* trigonal ordered MgS0.75Te0.25 (space group P3m1, trigonal), Te-site I, 1 in 4: DFT (PBEsol) (remark: doubtful: the moment doesn't fit the electron count, so bands are partly filled on this k-mesh) net spin moment of the cell 0.895 μB, largest spin moment on one atom 0.018 μB
* SnGe2N4 (space group Imma), C substituting for N (next to 3 Ge and 1 Sn), 1 in 16: PBE+D3 net spin moment of the cell 1 μB, largest spin moment on one atom 0.500 μB
* orthorhombic tantalum(V) oxide (space group Cmmm, orthorhombic), O-site P (site 3 of 3), 20% P: DFT (PBEsol) net spin moment of the cell 0.985 μB, largest spin moment on one atom 0.305 μB
* orthorhombic aluminium oxide (space group Pnnm, orthorhombic), O-site P (2-fold site), 8.33% P: r²SCAN+rVV10 net spin moment of the cell 1 μB, largest spin moment on one atom 0.362 μB
* monoclinic AlBN2 (space group Cm, monoclinic), B-site Zn (site 3 of 3), 16.7% Zn: PBE+D3 (remark: doubtful) net spin moment of the cell 0.497 μB, largest spin moment on one atom 0.078 μB
* CdSnMoO6 (space group P312), neutral O vacancy, 27-atom cell: DFT (PBE) (remark: doubtful: the moment doesn't fit the electron count, so bands are partly filled on this k-mesh) net spin moment of the cell 0.612 μB, largest spin moment on one atom 0.230 μB
* cubic spinel cadmium indium oxide, neutral Cd vacancy, 28-atom cell: DFT (PBEsol) net spin moment of the cell 1.999 μB, largest spin moment on one atom 0.376 μB
* trigonal ordered CdS0.5Se0.5 (space group P3m1, trigonal), S-site As (site 2 of 2), 25% As: DFT (PBEsol) (remark: doubtful) net spin moment of the cell 0.172 μB, largest spin moment on one atom 0.058 μB
* 8H-zinc(II) sulfide (space group P63mc, hexagonal), neutral Zn vacancy (site 3 of 4), 48-atom cell: DFT (PBEsol) (remark: doubtful: the moment doesn't fit the electron count, so bands are partly filled on this k-mesh) net spin moment of the cell 0.851 μB, largest spin moment on one atom 0.090 μB
* rhombohedral TeSO6 (space group R-3, rhombohedral), Te-site vanadium, 1 in 4: DFT (PBEsol) net spin moment of the cell 1 μB, largest spin moment on one atom 0.077 μB
* matlockite (PbFCl) (space group P4/nmm), In substituting for Pb, under -1.5% of biaxial strain in the (001) plane, 12.5% In: DFT-LDA (remark: doubtful: it relaxed to a cell whose proportions differ from the given one's by over 8%) net spin moment of the cell 1 μB, largest spin moment on one atom 0.673 μB
* trigonal Cd2ZnTe3 (space group P3m1, trigonal), neutral Cd vacancy (site 2 of 2), 24-atom cell: PBE+D3(BJ) net spin moment of the cell 0.000 μB, largest spin moment on one atom 0.000 μB
* triclinic InGaAl2Se6 (space group P1, triclinic), Al-site Ti (site 1 of 2), 16.7% Ti: DFT (PBE) net spin moment of the cell 1 μB, largest spin moment on one atom 0.824 μB
* monoclinic RbMg4ScAs4 (space group P2/m, monoclinic), neutral Mg vacancy (7-fold site), 30-atom cell: DFT (PBEsol) (remark: doubtful) net spin moment of the cell 0.435 μB, largest spin moment on one atom 0.075 μB
* hexagonal WMoS2Se2 (space group P-6m2, hexagonal), W-site Sb, 25% Sb: HSE06 hybrid DFT (remark: doubtful) net spin moment of the cell 0.500 μB, largest spin moment on one atom 0.091 μB
* alpha-PbO2-type GeO2 (space group Pbcn), Ag substituting for Ge, 25% Ag: rVV10 (remark: doubtful: the moment doesn't fit the electron count, so bands are partly filled on this k-mesh) net spin moment of the cell 0.874 μB, largest spin moment on one atom 0.298 μB
* rhombohedral Li2NbSbO6 (space group R-3, rhombohedral), neutral Sb vacancy, 40-atom cell: vdW-DF2 net spin moment of the cell 5 μB, largest spin moment on one atom 0.972 μB
* monoclinic ordered Ge1.5Si1.5N4 (space group C2, monoclinic), Si-site In (site 2 of 2), 1 in 6: DFT-LDA net spin moment of the cell 0.998 μB, largest spin moment on one atom 0.174 μB
* trigonal ordered MoS0.25Se1.75 (space group P3m1, trigonal), Mo-site Nb (site 4 of 4), 8.33% Nb: PBE+D3(BJ) (remark: doubtful) net spin moment of the cell 0.168 μB, largest spin moment on one atom 0.038 μB
* Hf3Zr2S3Se7 (space group P3m1), Br substituting for S (site 3 of 3), 1 in 9: optB88-vdW (remark: doubtful: the moment doesn't fit the electron count, so bands are partly filled on this k-mesh) net spin moment of the cell 0.536 μB, largest spin moment on one atom 0.088 μB
* Ga8Se7S (space group P3m1), neutral S-on-Ga antisite (site 8 of 8), 48-atom cell: PBE+D3(BJ) (remark: doubtful: the moment doesn't fit the electron count, so bands are partly filled on this k-mesh) net spin moment of the cell 0.789 μB, largest spin moment on one atom 0.122 μB
* ordered GeS0.5Se0.5, Ge-site In (next to 2 S and 1 Se) in a sheet, 1 in 16: DFT (PBEsol) (remark: doubtful) net spin moment of the cell 0.500 μB, largest spin moment on one atom 0.086 μB
* monoclinic Mg2Zn2S3Se (space group Cm, monoclinic), Zn-site Ga (site 2 of 2), under +1.6% of biaxial strain in the (10-10) plane (on the ordered crystal's own axes), 12.5% Ga: DFT (PBEsol) (remark: doubtful: the moment doesn't fit the electron count, so bands are partly filled on this k-mesh) net spin moment of the cell 0.630 μB, largest spin moment on one atom 0.172 μB
* Lu3GaO6 (space group R-3), neutral Ga vacancy (site 2 of 2), 40-atom cell: DFT (PBEsol) net spin moment of the cell 3 μB, largest spin moment on one atom 0.232 μB